Calculated properties

1. SiGe (space group Pmm2), (010) surface, 13.9 Å film, hydrogen-capped: SevenNet-l3i5 (machine-learned potential) surface energy γ relative to the bulk crystal and gas-phase H2 0.296 J/m²
2. ST12 germanium(001) slab, film thickness: 3.6 Å, termination: H: DFT (PBE) surface energy γ relative to the bulk crystal and gas-phase H2 0.339 J/m²